Relaxed structures from a DFT study of a free-standing 0.99 nm diameter [110] nanowire of Co (Fm-3m); 18 atoms per repeat

They can include metastable forms, forms that only their symmetry keeps from distorting, and reference structures, such as a clean host or a free molecule. Many lattices were held, and may come from another functional.

A wire (18 Co atoms, net moment 31.1 μB), relaxed in PBEsol:
18
Lattice="2.4482 0 0 0 20.4 0 0 -10.2 17.6669" pbc="T F F"
Co 0 2.684 4.942
Co 1.224 4.756 4.9
Co 0 6.803 4.931
Co 1.224 3.337 6.849
Co 0 5.492 6.831
Co 0 1.327 6.872
Co 1.224 7.548 6.861
Co 1.224 1.972 8.834
Co 1.224 6.178 8.817
Co 0 8.228 8.833
Co 0 4.022 8.85
Co 0 2.652 10.806
Co 1.224 4.708 10.836
Co 0 6.863 10.817
Co 1.224 8.873 10.795
Co 1.224 3.397 12.736
Co 1.224 7.516 12.725
Co 0 5.444 12.767
